DFT results

- La-Ni-Ga compound LaNi$_2$Ga$_5$ [Immm], (101) slab, no spin: r2SCAN surface formation energy 1.25 J m⁻²
- iron oxide (Fe$_{11}$O$_{12}$) [P$\bar{1}$], (20$\bar{1}$) slab: r²SCAN+U+rVV10 surface formation energy 1.07 J m⁻²
- Y3Sn4 [Cmcm], (113) surface: r2SCAN surface formation energy 0.86 J m⁻²
- Na-Li-Bi compound NaLi$_2$Bi [Fm$\bar{3}$m], (100) slab: r²SCAN+rVV10 surface formation energy 0.69 J m⁻²
- PuNi3-type Ir$_3$Y, (01$\bar{1}$5) slab: r2SCAN surface formation energy 2.20 J m⁻²
- Ca5Si3 [I4/mcm], (102) surface: PBEsol surface formation energy 0.82 J m⁻²
- indium gallium oxide (In$_2$Ga$_4$O$_9$) [P$\bar{3}$c1], (10$\bar{1}$3) slab: PBEsol surface formation energy 1.34 J m⁻²
- Fe-Co compound Fe$_{13}$Co$_3$ [Pm$\bar{3}$m], (111) slab: r2SCAN surface formation energy 2.84 J m⁻²
- Hf-Zn compound HfZn [Pm$\bar{3}$m], (111) slab: r2SCAN surface formation energy 2.11 J m⁻²
- zirconium oxide (Zr$_4$O) [R$\bar{3}$], (10$\bar{1}$4) slab: PBEsol surface formation energy 2.03 J m⁻²
- magnesium cadmium sulfide (Mg$_3$CdS$_4$) [P$\bar{4}$3m], (221) slab: r²SCAN+rVV10 (remark: may be polar) surface formation energy 0.98 J m⁻²
- scandium zirconium oxide (Sc$_3$ZrO) [Cm], (42$\bar{1}$) slab: r²SCAN+rVV10 surface formation energy 1.65 J m⁻²
- LiGeSbTe3 [Cm], (010) surface: r²SCAN+rVV10 surface formation energy 0.44 J m⁻²
- Fe-Co-Ga compound Fe$_2$Co$_3$Ga [P$\bar{3}$m1], (0001) slab: r2SCAN surface formation energy 2.63 J m⁻²
- Li-Y-Zn compound LiY$_3$Zn$_2$ [P$\bar{3}$m1], (10$\bar{1}$4) slab: r2SCAN surface formation energy 1.08 J m⁻²
- calcium manganese oxide (Ca$_2$Mn$_3$O$_8$) [C2/m], (31$\bar{1}$) slab: r2SCAN surface formation energy 0.98 J m⁻²